{"compound": "rhombohedral CdSn2As2", "space_group": "R-3m, no. 166", "method": "DFT-HSE06", "calculated band gap [eV]": 0.00}
{"compound": "Rb2Ca(CO3)2", "space_group": "R-3m", "method": "DFT-r2SCAN", "enthalpy of formation [eV per atom]": -2.16}
{"compound": "triclinic CoFeTi4S8", "space_group": "P-1, no. 2", "method": "DFT-r2SCAN", "ρ_calc [g/cm3]": 4.01, "energy relative to competing phases [meV atom⁻¹]": 11, "cohesive energy (E_coh) [eV per atom]": 5.03, "Fermi-level density of states [per eV per atom]": 0.40}
{"compound": "Hf3NiSi3", "space_group": "C2/m", "system": "(001) surface", "method": "BEEF-vdW, on RPBE's structures", "adsorption energy ΔE_H calculated with the BEEF-vdW functional [eV]": -0.50, "E_ads of CO (BEEF-vdW) [eV]": -1.44, "BEEF-vdW adsorption energy of H relative to that of CO [eV]": 0.94}
{"compound": "Nb2As4O15", "space_group": "P21", "method": "an optimally tuned hybrid (PBE-based, with a spin-orbit correction)", "calculated Eg,dir − Eg,fund (OT hybrid functional) [eV]": 0.07}
{"compound": "monoclinic SrAlSiN3", "space_group": "Cc, no. 9", "system": "(010) slab", "method": "DFT-r2SCAN", "ionization potential [eV]": 3.23}
{"compound": "rhombohedral BiFeO3", "space_group": "R3c", "system": "(10-14) surface", "method": "DFT-r2SCAN", "E_surf [J m⁻²]": 0.97}
{"compound": "monoclinic ZrSnO4", "space_group": "P2/c, no. 13", "method": "DFT-HSE06", "calculated minimum direct band gap [eV]": 5.41, "calculated band-gap energy (incl. SOC) [eV]": 5.25}
{"compound": "full-Heusler Ru2CrGe", "system": "(211) slab", "method": "DFT-r2SCAN", "E_surf [J m⁻²]": 2.76}
{"compound": "cubic Mn5Ni8Ge3", "space_group": "Pm-3m, no. 221", "method": "DFT-r2SCAN", "mean atomic volume [Å³/atom]": 12.2}
{"compound": "Pd2Se3", "space_group": "Pmmn", "method": "DFT-r2SCAN", "mean atomic volume [Å³/atom]": 24.9}
{"compound": "orthorhombic Ta3Nb2B6", "space_group": "Cmmm, no. 65", "system": "(010) slab, slab: large", "method": "RPBE", "H adsorption energy (RPBE) [eV]": -0.995}
{"compound": "CeIr3B2", "space_group": "P6/mmm", "system": "(10-11) surface", "method": "DFT-r2SCAN", "E_surf [J m⁻²]": 1.78}
{"compound": "tetragonal Y5Si2B8", "space_group": "P4/mbm, no. 127", "method": "DFT-r2SCAN", "mean atomic volume [Å³/atom]": 14.2}
{"compound": "monoclinic Ag2SnSe3", "space_group": "Cc, no. 9", "method": "DFT-HSE06", "calculated minimum direct band gap [eV]": 1.26, "calculated band-gap energy (incl. SOC) [eV]": 1.19, "measured": "Ag2SnSe3 (phase not stated): band gap = 0.81 eV (293 K, photoelectric measurements)"}
{"compound": "pyrophanite (MnTiO3)", "method": "r2SCAN+U", "surface V_O formation energy [eV]": 5.59}
{"compound": "monoclinic Pb5TeO8", "space_group": "P21/c, no. 14", "system": "(100) slab", "method": "DFT-r2SCAN", "remark": "on (100), next to O and Pb", "dissociative chemisorption energy of H2 with fragments on neighbouring sites at the r²SCAN level [eV]": 0.07}
{"compound": "monoclinic Mn6AuAs7O24", "space_group": "P21/m, no. 11", "method": "r2SCAN+U", "net magnetization [μB/atom]": 0.00}
{"compound": "Na2PdS2", "space_group": "Cmc21", "method": "DFT-HSE06", "calculated band gap [eV]": 2.04}
{"compound": "orthorhombic MnCoP", "space_group": "Pnma, no. 62", "method": "DFT-r2SCAN", "ρ_calc [g/cm3]": 7.10, "energy relative to competing phases [meV atom⁻¹]": -103, "cohesive energy (E_coh) [eV per atom]": 4.42, "Fermi-level density of states [per eV per atom]": 0.29}
{"compound": "Y2AlTe", "space_group": "Cmcm", "method": "r2SCAN+rVV10", "net magnetization [μB/atom]": 0.00}
{"compound": "monoclinic AcSeBr", "space_group": "P21/c, no. 14", "method": "DFT-HSE06", "calculated minimum direct band gap [eV]": 3.89, "calculated band-gap energy (incl. SOC) [eV]": 3.78}
{"compound": "Sn8Ge15VO48", "space_group": "P1", "method": "DFT-r2SCAN", "remark": "the magnetic order is undecided", "net magnetization [μB/atom]": 0.01}
{"compound": "monoclinic CaPd3As2", "space_group": "C2/m, no. 12", "system": "(11-3) slab", "method": "DFT-r2SCAN", "E_surf [J m⁻²]": 0.88}